Computed values

When ordered Sn0.125Ge0.875Se0.625Te0.125S0.25 (Pm, No. 6) is calculated with LDA (remark: doubtful: it includes the strain energy of another functional's geometry), the mixing enthalpy with respect to Pm SnGe7Se5Te3 and Pm SnGe7Se5S3 is 2.343 meV atom⁻¹.